{"compound": "aqueous conversion of [Mo(C2H4NO2)(OH)3(H2O)] (octahedral, triplet, ligand bound by 1 amine N and 1 carboxyl O) to [MoO(C2H4NO2)(OH)(H2O)2] (octahedral, singlet, ligand bound by 1 amine N and 1 carboxyl O)", "system": "balanced by liquid water; ligand, in any protonation state: glycinate", "method": "ωB97M-V/SMD//B3LYP-D4 with 12 explicit outer waters and a learned potential's vibrations", "remark": "not checked against measurements; unsure by about 10 kJ/mol", "standard Gibbs free energy change at 25 °C [kJ mol⁻¹]": 5.0}